First-principles data

- TiN(100) (clean surface), tricarbonyl(trimethylenemethane)ruthenium adsorbed on a full inhibitor layer of pinacolborane (bound by HBpin → HBpin*; 2.2 per nm²), less one molecule per cell,, 1.78 nm² supercell, gas pressure 10 Pa: transition-state theory on r2SCAN+rVV10 (remark: not checked against measurements; its electronic state is in doubt; the inhibitors move aside, over an unknown barrier; with estimated vibrations) log10 of the equilibrium fractional coverage by the intact molecule, ignoring reactions (250 °C) -3.6
- amorphous HfO2 with 6.7 OH/nm², (cyclopentadienyl)tris(dimethylamido)hafnium adsorbed on a full inhibitor layer of 1-hexyne (bound by BuCCH + OH* → C6H9* + H2O; 5.0 per nm²), 1.19 nm² supercell, gas pressure 10 Pa: transition-state theory on r2SCAN+rVV10 (remark: not checked against measurements; one patch of a glass that a learned potential made; with estimated vibrations) log10 of the equilibrium fractional coverage by the intact molecule, ignoring reactions (250 °C) -8.3